DFT results

compound	space group	system	method	remark	result
Au3Ir	I4/mmm	-	r2SCAN+rVV10	-	ρλ figure of merit for basal-plane transport 10.61 10⁻¹⁶ Ω m²; ρλ figure of merit for c-axis transport 13.57 10⁻¹⁶ Ω m²
MoAs	P-6m2	-3% uniaxial strain along [0001]	optB86b-vdW	-	ρλ figure of merit for basal-plane transport 13.60 10⁻¹⁶ Ω m²; ρλ figure of merit for c-axis transport 9.960 10⁻¹⁶ Ω m²; strain energy per atom 13.79 meV atom⁻¹; applied uniaxial stress (σ > 0 for tension) -9.135 GPa
RuY2Ca	P4/mmm	-	GGA-PBEsol	-	ρλ figure of merit for basal-plane transport 25.33 10⁻¹⁶ Ω m²; ρλ figure of merit for c-axis transport 16.90 10⁻¹⁶ Ω m²; polycrystalline Poisson's ratio ν (Hill average) 0.289; polycrystalline P-wave velocity 4.070 km s⁻¹; transverse sound velocity vt of the polycrystalline aggregate 2.216 km s⁻¹; Debye temperature ΘD from the average sound velocity 244.4 K
ZnRuY2	P4/mmm	-	GGA-PBEsol	-	ρλ figure of merit for basal-plane transport 10.15 10⁻¹⁶ Ω m²; ρλ figure of merit for c-axis transport 11.20 10⁻¹⁶ Ω m²; polycrystalline Poisson's ratio ν (Hill average) 0.307; polycrystalline P-wave velocity 4.426 km s⁻¹; transverse sound velocity vt of the polycrystalline aggregate 2.338 km s⁻¹; Debye temperature ΘD from the average sound velocity 284.4 K
fcc Ca	-	uniaxial [111] strain of -1.5%	LDA	-	ρλ figure of merit for basal-plane transport 14.48 10⁻¹⁶ Ω m²; ρλ figure of merit for c-axis transport 18.32 10⁻¹⁶ Ω m²; strain energy per atom 0.929 meV atom⁻¹; applied uniaxial stress (σ > 0 for tension) -0.546 GPa
ZnLaSbN	R3m	using the LaZnAsN cell parameters	GGA-PBEsol	-	ρλ figure of merit for basal-plane transport 14.14 10⁻¹⁶ Ω m²; ρλ figure of merit for c-axis transport 24.84 10⁻¹⁶ Ω m²
AuPd2Sn	P3m1	on the lattice of AuAg2Sn	GGA-PBEsol	-	ρλ figure of merit for basal-plane transport 10.05 10⁻¹⁶ Ω m²; ρλ figure of merit for c-axis transport 16.24 10⁻¹⁶ Ω m²
In2AuNb	P4/mmm	using the NbCuIn2 cell parameters	r²SCAN	-	ρλ figure of merit for basal-plane transport 20.97 10⁻¹⁶ Ω m²; ρλ figure of merit for c-axis transport 21.06 10⁻¹⁶ Ω m²
LaIrNi	P-6m2	-	GGA-PBEsol	-	ρλ figure of merit for basal-plane transport 50.66 10⁻¹⁶ Ω m²; ρλ figure of merit for c-axis transport 58.14 10⁻¹⁶ Ω m²; polycrystalline Poisson's ratio ν (Hill average) 0.347; polycrystalline P-wave velocity 4.088 km s⁻¹; transverse sound velocity vt of the polycrystalline aggregate 1.979 km s⁻¹; Debye temperature ΘD from the average sound velocity 244.6 K
NiLaSi2	R-3m	-	r²SCAN	-	ρλ figure of merit for basal-plane transport 15.02 10⁻¹⁶ Ω m²; ρλ figure of merit for c-axis transport 18.63 10⁻¹⁶ Ω m²
MoPdZn2	P4/mmm	on the lattice of NbPdZn2	GGA-PBEsol	doubtful: it relaxed to a cell whose proportions differ from the given one's by over 8%	ρλ figure of merit for basal-plane transport 8.617 10⁻¹⁶ Ω m²; ρλ figure of merit for c-axis transport 10.70 10⁻¹⁶ Ω m²
Y3Sb2Te	P-3m1	-	GGA-PBEsol	-	ρλ figure of merit for basal-plane transport 23.35 10⁻¹⁶ Ω m²; ρλ figure of merit for c-axis transport 28.68 10⁻¹⁶ Ω m²; polycrystalline Poisson's ratio ν (Hill average) 0.256; polycrystalline P-wave velocity 4.336 km s⁻¹; transverse sound velocity vt of the polycrystalline aggregate 2.484 km s⁻¹; Debye temperature ΘD from the average sound velocity 268.9 K
MoCu	Pmmn	-	GGA-PBEsol	-	ρλ figure of merit for basal-plane transport 9.502 10⁻¹⁶ Ω m²; ρλ figure of merit for c-axis transport 13.08 10⁻¹⁶ Ω m²
AlV2C	R3m	-	r²SCAN	-	ρλ figure of merit for basal-plane transport 8.275 10⁻¹⁶ Ω m²; ρλ figure of merit for c-axis transport 31.82 10⁻¹⁶ Ω m²; structural energy difference relative to the P63/mmc form 15.82 meV atom⁻¹
Ga3RuZn2	R-3m	-	GGA-PBEsol	-	ρλ figure of merit for basal-plane transport 18.66 10⁻¹⁶ Ω m²; ρλ figure of merit for c-axis transport 20.72 10⁻¹⁶ Ω m²; polycrystalline Poisson's ratio ν (Hill average) 0.298; polycrystalline P-wave velocity 4.721 km s⁻¹; transverse sound velocity vt of the polycrystalline aggregate 2.531 km s⁻¹; Debye temperature ΘD from the average sound velocity 338.1 K
fluorite-type CoSi2	Fm-3m	+2% equibiaxial strain in (111), other strain components zero	GGA-PBEsol	-	ρλ figure of merit for basal-plane transport 9.525 10⁻¹⁶ Ω m²; ρλ figure of merit for c-axis transport 9.385 10⁻¹⁶ Ω m²; strain energy per atom 13.74 meV atom⁻¹; average of the two in-plane principal stresses (tension taken as positive) 8.343 GPa